Calculated properties

rev-vdW-DF2 run on Langmuir–Hinshelwood step cyclo[CCCH2CH2CCHCH2CH](a) + O(a) → cyclo[CCCH2CH2CCCH2CH](a) + OH(a) over Ir(111) (remark: this method missed its lab check) finished: ETS − EIS, with the reactants adsorbed separately as the initial state = 1.41 eV
r2SCAN+rVV10//rev-vdW-DF2 run on solid Al(NMe3)2Cl3, molecular crystal, space group Pnma, Z = 4 (remark: the same calculation in rev-vdW-DF2 missed its lab check on differences between like compounds) finished: sublimation energy at 0 K without ZPE = 102.2 kJ mol⁻¹, Δ_subH at 298 K (approximated by static Δ_subE − 2RT) = 97.2 kJ mol⁻¹
r2SCAN on r2SCAN+rVV10 geometries run on bare C54-TiSi2(001), surface Ti atom (bonded to 8 Si, and to C of the adsorbate; level with the adsorbate-free surface's top heavy atom) beside reacted GaEt3 (split into C4H10Ga (on Si and Ti) and C2H5 (on Si and Ti)), coverage 0.64 per nm² (remark: the thin slab distorts; the surface is metastable, as it has a lower form; other products may be lower) finished: atoms-in-molecules (AIM) charge on Ti in the ground state = 1.23 e, Bader charge of Ti with the core hole (hole charge included) = 0.83 e
transition-state theory on r2SCAN+rVV10 run on bare Mo(110) surface, reaction MoO2Br2 → MoO2Br* + Br* at a full inhibitor layer of bis(dimethylamino)dimethylsilane (bound by SiMe2(NMe2)2 → SiC6H17N2* + ½ H2; 2.0 per nm²), less one molecule per cell,, in-plane cell area 1.54 nm², pressure of the gas 10 Pa (remark: not checked against measurements; an unconfirmed saddle; other bonds change too; with estimated vibrations) finished: decadic logarithm of the reverse reaction rate constant, k in s⁻¹, at 400 °C = 7.1
r2SCAN+rVV10 run on hydroxylated m-HfO2(-111) (2.3 terminal OH nm⁻², 2.3 bridging OH nm⁻²), reaction O-H* + AlMe3 → O-AlMe2* + CH4 (first ligand exchange), 1.31 nm² simulation cell finished: TS distance between the H and C atoms that become bonded = 1.54 Å, TS distance between the Al and O atoms that become bonded = 1.90 Å, TS bond length of the O–H bond that is cleaved = 1.12 Å, TS bond length of the Al–C bond that is cleaved = 2.21 Å, lower bound on the imaginary mode frequency at the first-order saddle point = 884 cm⁻¹
harmonic transition-state theory on RPBE//rev-vdW-DF2 run on the reaction CH3C(CH2)CH3* → CH3C(CH2)CH2* + H* on Al-terminated RuAl(100) precovered with 1.9 tmm per nm², 1.07 nm² cell, tmm: trimethylenemethane finished: common logarithm of the rate constant of the back reaction in s⁻¹ per site, at 300 °C and unit coverages = 0.7
r2SCAN+rVV10 run on cell of 16 MgO formula units in the NaCl structure with 2 Be substituting for Mg, single SQS, (001) film under -1% biaxial strain, space group P1, pseudocubic axes a ≤ b (remark: this method missed its lab check; r2SCAN+rVV10 missed a lab check of how strain shifts anatase's soft mode) finished: frequency of the soft mode polarized along a = 474 cm⁻¹, soft-mode frequency (E ∥ b) = 419 cm⁻¹, soft-mode frequency ωs in the c direction = 409 cm⁻¹, soft-mode dielectric strength normalised to the sum over all polar phonons (E ∥ a) = 0.12, fractional soft-mode contribution to ε_ion along b = 0.10, soft-mode share of the c-axis lattice permittivity = 0.08
RPBE on r2SCAN+rVV10 geometries run on metal-ferroelectric-metal stack of (001)-oriented P4mm BaTiO3 and Pt(001) electrodes at zero bias, 21 cation planes thick, ending in TiO2, fcc Pt strained to fit the film, abrupt single-domain model (remark: the same calculation in r2SCAN+rVV10 missed its lab check; carriers spilled into the film in r2SCAN+rVV10, so barriers and fields reflect a pinned band edge, not the interface; includes any change in the interface's bonding) finished: change in electron Schottky barrier height on polarization reversal (P away from minus toward the electrode) = 0.53 eV
r2SCAN-D4//ωB97X-D3(BJ) run on gas-phase ion-pair formation e⁻ + SnH2Et → SnHEt⁺ + H⁻ + e⁻ (remark: not checked against measurements) finished: minimum energy thermochemically required for the reaction at 0 K = 9.18 eV
transition-state theory on HSE06-D3(BJ)//r2SCAN+rVV10 run on amorphous SiO2 with a surface OH concentration of 4.1 × 10¹⁴ cm⁻², etch step (*O)3Si(OH) + HF(g) → (*O)2SiF(OH) + *OH (HF breaking the Si-O back bond), 1.45 nm² cell, Si site starting with 1.59, 1.61, 1.64 and 1.65 Å bonds to O (remark: r2SCAN+rVV10 missed its lab check on barriers; a higher saddle may lie on the way; one patch of a glass that a learned potential made; one site of one small amorphous model; the surface is metastable, as it has a lower form) finished: log10 of the rate of passing over the activation barrier in s⁻¹ per available site, gas reactant at 1 Torr, 250 °C = -5.1, log10 of the rate of passing over the activation barrier in s⁻¹ per available site, gas reactant at 1 Torr, 600 °C = -2.1, log10 of the first-order rate constant in s⁻¹ for reaction of the adsorbed reactant at 25 °C = -11.2, log10 of the first-order rate constant in s⁻¹ for reaction of the adsorbed reactant at 250 °C = -1.0, log10 of the first-order rate constant in s⁻¹ for reaction of the adsorbed reactant at 600 °C = 4.5
HSE06 on r2SCAN geometries run on low-density amorphous InGaZnO4 (5.24 g/cm³), O atom (bonded to 3 In and 1 Zn; 3.85 Å from the defect) at interstitial H (charge -1; as a hydroxyl; nearest metals Ga at 2.3 Å, Zn at 2.6 Å, Ga at 2.7 Å, Ga at 3.0 Å and In at 3.6 Å) (remark: such values missed their lab check; a learned potential made the glass; metals trap two of the electrons, and in HSE06 such forms are almost never as stable as charge +1) finished: electric quadrupole coupling constant C_Q of the O-17 nucleus = 4.25 MHz
HSE06 run on 4H-SiC (#186), fluorine atom occupying a carbon lattice site neighboring a carbon-site vacancy, 4H host, spin-1/2 pair with charge +2 on two quasi-cubic carbon sites, roughly C1 symmetry finished: total net spin on carbon atoms = 0.34 electrons, total net spin on fluorine atoms = 0.00 electrons, total net spin on silicon atoms = 0.67 electrons